Formula & Space group & Functional & D$_{calc}$ [g/cm3] & ΔE vs. competing phases [meV per atom] & Cohesive energy [eV per atom] & DOS at E$_F$ [per eV per atom] \\
\hline
thallium lead selenide TlPb$_3$Se$_4$ & Pm-3m, no. 221 & DFT (r2SCAN) & 8.17 & 21 & 3.16 & 0.26 \\